Simulation summary

Compound & Space group & System & Method & Result \\
\hline
rock-salt ZrN & Fm-3m & (001) surface, 6.8 Å film & r²SCAN & mean distance to the nearest neighbour 2.229 Å; distance between the film's outermost nuclei 4.739 Å; shortest distance between two atoms 2.159 Å \\
tetragonal ZrOS & P4/nmm & (100) surface, 9.0 Å film & r²SCAN & mean distance to the nearest neighbour 2.300 Å; distance between the film's outermost nuclei 8.569 Å; shortest distance between two atoms 2.013 Å \\
KNi$_{2}$S$_{2}$ & I4/mmm & (101) facet, 7.3 Å slab & GGA-PBE & mean distance to the nearest neighbour 2.393 Å; distance between the film's outermost nuclei 6.260 Å; shortest distance between two atoms 2.123 Å \\
ordered W$_{0.5}$Mo$_{0.5}$O$_{3}$ & Pmc2$_{1}$ & freestanding sheet, number of layers: 1 & rev-vdW-DF2 & mean distance to the nearest neighbour 1.787 Å; height between the outermost atoms 6.371 Å; lattice constant a 3.724 Å; lattice constant b 3.824 Å \\
ordered Ge$_{0.5}$Si$_{0.5}$O$_{2}$ & Cc & (010) facet, 13.3 Å slab & GGA-PBE & mean distance to the nearest neighbour 1.633 Å; distance between the film's outermost nuclei 12.45 Å; shortest distance between two atoms 1.552 Å \\
ruthenium dioxide & P4$_{2}$/mnm & (001) facet, 10.8 Å slab & GGA-PBEsol & mean distance to the nearest neighbour 1.895 Å; distance between the film's outermost nuclei 9.109 Å; shortest distance between two atoms 1.822 Å \\
hexagonal close-packed yttrium & - & (10-11) facet, 8.2 Å slab & GGA-PBEsol & mean distance to the nearest neighbour 3.393 Å; distance between the film's outermost nuclei 5.626 Å; shortest distance between two atoms 3.378 Å \\
Hf$_{2}$TiN$_{3}$ & Immm & (001) facet, 9.4 Å slab & GGA-PBE & mean distance to the nearest neighbour 2.151 Å; distance between the film's outermost nuclei 7.757 Å; shortest distance between two atoms 2.060 Å \\
D1a WNi$_{4}$ & - & (110) facet, 12.0 Å slab & GGA-PBEsol & mean distance to the nearest neighbour 2.470 Å; distance between the film's outermost nuclei 11.01 Å; shortest distance between two atoms 2.445 Å \\
double perovskite LiBa$_{2}$ReO$_{6}$ & - & (110) facet, 5.7 Å slab & GGA-PBEsol & mean distance to the nearest neighbour 2.011 Å; distance between the film's outermost nuclei 5.217 Å; shortest distance between two atoms 1.783 Å \\
ordered Mg$_{0.6}$Zn$_{0.4}$O & Immm & (001) facet, 22.7 Å slab & GGA-PBE & mean distance to the nearest neighbour 2.104 Å; distance between the film's outermost nuclei 21.00 Å; shortest distance between two atoms 2.029 Å \\
AlBN$_{2}$ & - & thin (11-20)-oriented layer, t ≈ 7 Å, outermost N atoms replaced with As & GGA-PBE & mean distance to the nearest neighbour 1.665 Å; height between the outermost atoms 7.732 Å; distance from a replaced site to the nearest atom of the rest of the film 2.113 Å \\